First-principles data

* SrPb3Cu2O6 (C2): MACE-MPA-0 (machine-learned potential) (remark: doubtful: the cell and its end members may not have kept one structure) energy of mixing from Sr2CuO3 and Pb2CuO3 in the Immm structure -4.787 meV/atom